Formula & Space group & Case & Theory & Remark & Result \\
\hline
substitutional F at the O site in a-InGaZnO with In:Ga:Zn = 1:1:2 & - & mean over 3 sites with 1 In + 1 Ga + 2 Zn around the replaced O & HSE06 hybrid DFT & a learned potential made the glass; not checked against measurements & Fermi level, counted upwards from the conduction band minimum, at which the ion takes two electrons and parts into a neutral O vacancy and a distant ion (charge +1) 0.20 eV \\
monoclinic HfO2 & P21/c & Zr on Hf's site next to interstitial N, charge +2, spin 1/2, about C1 symmetry, nucleus: O with 1 N at 1.35 Å and 3 Hf at 2.21 to 2.43 Å, 1.35 Å from the atom with the most spin & r2SCAN on HSE06 geometries & - & eQV_zz/h at the ¹⁷O nucleus -11.4 MHz; ∫(ρ↑ − ρ↓) dV over the atom's Voronoi cell 0.139 electrons \\
the reaction CH3OH* → CH2OH* + H* on Ir(111) precovered with 3.1 acac per nm² & - & 1.61 nm² cell, acac: acetylacetonate & harmonic transition-state theory on RPBE//rev-vdW-DF2 & the layer has a lower arrangement that the search missed; the search may have missed a lower arrangement of the layer & lg(k_fwd/s⁻¹) at 200 °C -10.6; lg(k_fwd/s⁻¹) at 300 °C -6.9; lg(k_fwd/s⁻¹) at 400 °C -4.3; log10 of the reactive sticking coefficient at 300 °C, neglecting site blocking by the layer -23.7 \\
wurtzite ZnO & P63mc & Ir on Zn's site, net spin 0 μB at charge +3 and 1 μB at charge +2 & r2SCAN meta-GGA & one charge would lose its carrier to a band; such barriers missed their lab check, and real ones can be far lower & Marcus barrier for electron capture in charge state +3 0.05 eV; classical h⁺ capture barrier (CCD curve crossing, q_initial = +2) 0.26 eV; Marcus-theory energy barrier to hole capture, initial charge +2 0.24 eV \\
perovskite CaTiO3 with 1 K for Ca and 1 Nb for Ti in 8 formula units & - & one quasi-random cell, stress-free, space group P1, pseudocubic axes a ≤ b ≤ c & r2SCAN+rVV10 & not checked against measurements & a 3.830 Å; unit-cell dimension b 3.831 Å; c-axis length 3.845 Å; volume per formula unit 56.41 Å^3 \\
α-quartz SiO2(0001) (9.7 geminal silanols per nm²) with 6.3 OH per nm² replaced by F & - & one impact of a neutral 25 eV Ar atom, normal incidence, impact parameter 0.42 Å to a topmost F and 1.70 Å to H at 0.1 Å below the top, T = 0 K & r2SCAN molecular dynamics & one trajectory, not a mean & max. Ar depth relative to the highest host atom (positive below, negative above) 0.27 Å; closest-approach distance r_min of the projectile to any fluorine atom 1.57 Å; closest-approach distance r_min of the projectile to any hydrogen atom 1.95 Å; closest-approach distance r_min of the projectile to any oxygen atom 2.24 Å; closest-approach distance r_min of the projectile to any silicon atom 2.51 Å \\
interstitial Mn in amorphous HfSiO4 & - & net charge +4, Fermi energy at midgap, cell average over ground-state sites & PBEsol on r2SCAN geometries & not checked against measurements; a learned potential made the glass; charge or spin leaves the guest in some cells & E_sol (ref. bulk Mn) 4.04 eV; dissolution energy with respect to a free Mn atom -0.52 eV \\
AlH(CH3)2* → Al(CH3)2* + H* on Br-precovered, Al-terminated Al3Ti(110) (8.6 Br/nm²) & - & surface cell area 1.4 nm² & optB88-vdW//rev-vdW-DF2 & the same calculation in rev-vdW-DF2 missed its lab check on clean surfaces' barriers; the layer has a lower arrangement that the search missed; the surface itself rearranges; counts from the reactant's rearranged layer; may include a further rebuilding of the surface; a lower path, on which other bonds change too, may exist; any barrier to entering the layer is left out & transition-state energy relative to the gas-phase reactant -0.61 eV \\
amorphous 2:1:2 indium-gallium-zinc oxide & - & 28 In atoms, defect-free quenched configuration #7 & HSE06 on r2SCAN geometries & such values missed their lab check, which had only other elements; a learned potential made the glass & mean absolute ¹¹⁵In quadrupolar coupling constant C_Q over all sites 223 MHz; mean indium-115 quadrupolar coupling magnitude C_Q for the 3 atoms with 4 oxygen nearest neighbours 259 MHz; mean indium-115 quadrupolar coupling magnitude C_Q for the 9 atoms with 5 oxygen nearest neighbours 242 MHz; mean indium-115 quadrupolar coupling magnitude C_Q for the 16 atoms with 6 oxygen nearest neighbours 204 MHz \\
hexagonal La2O3 & P-3m1 & Ni on La's site, charge 0, spin 3/2, about C3v symmetry, nucleus: Ni with 4 O at 1.86 to 1.94 Å, part of the defect and with the most spin & HSE06 hybrid DFT & not checked against measurements & nickel-61 quadrupolar coupling constant C_Q -39.4 MHz; η_Q 0.00 \\
C & Fd-3m & Mg on C's site next to a vacancy of C, charge -3, spin 1/2, about Ci symmetry, nucleus: C with 4 C at 1.53 to 1.55 Å, 4.45 Å from the atom with the most spin, mean of 2 alike & DD-PBE0 on HSE06 geometries & - & carbon-13 contact hyperfine coupling 8.97 MHz; ¹³C anisotropic hyperfine parameter b (A∥ = a + 2b) 1.41 MHz; ∫(ρ↑ − ρ↓) dV over the atom's Voronoi cell 0.010 electrons \\
cubic NbC & Fm-3m & vacancy-mediated tin diffusion, substitutional on the C site, paired with V_C & PBEsol on r2SCAN geometries & not checked against measurements; the ideal crystal is unstable in this method & solute–vacancy binding energy (positive = attractive) -0.03 eV \\
cubic Y2O3 & - & yttrium-site bismuth, charge -3, spin 1/2, on the Y site with 6 O at a mean 2.28 Å, about C1 symmetry, nucleus: O with 3 Y at 2.14 to 2.26 Å, 3.26 Å from the atom with the most spin & HSE06 hybrid DFT & this charge is never the stable one & ¹⁷O principal hyperfine coupling constant (smallest in magnitude) -7.40 MHz; ¹⁷O principal hyperfine coupling constant (middle by magnitude) -7.45 MHz; largest-magnitude principal value of the ¹⁷O hyperfine tensor -13.2 MHz; core correction A_1c to the ¹⁷O Fermi-contact hyperfine coupling 1.38 MHz \\
amorphous Ga-Zn oxide (Ga:Zn = 5:1) & - & O atom (bonded to 3 Ga at 1.82 to 2.19 Å), defect-free, quenched sample 6 & HSE06 on r2SCAN geometries & such values missed their lab check; a learned potential made the glass & C_Q(¹⁷O) 4.10 MHz \\
cubic CoSi & P2_13 & cleavage along the (110) plane, B20-type structure, d = 0.39 Å across the cleaved interlayer, both faces ending in Si & r2SCAN meta-GGA & not checked against measurements; r2SCAN probably overstates the clean faces' magnetism & relaxed W_sep (1×1 cell, total for the two surfaces) 4.15 J m-2; ideal work of separation W_sep to create two unrelaxed surfaces 4.35 J m-2; ideal cleavage strength (rigid separation) 39.0 GPa; crack opening at the maximum of the traction–separation curve 0.52 Å; rigid W_sep per broken bond 0.33 eV \\
nitrided SiO2 on the polar faces of 4H-SiC & - & Si atom (bonded to 3 O at 1.61 to 1.66 Å and 1 Si at 2.48 Å; 1.3 Å from the defect's centre; 4.0 Å into the amorphous SiO2 from the interface at the C face (000-1) of 4H-SiC) at an O vacancy (charge 0; 4.3 Å into the amorphous SiO2 from the interface at the C face (000-1) of 4H-SiC) in a stack & HSE06 ΔSCF & atoms' shifts narrowly missed their lab check; one small model of the interface; the frozen core made Si's shifts 12% too large in test molecules; includes this model's interface dipole & Si 2p binding energy minus its average over interior sites of the 4H-SiC without the defect 1.97 eV \\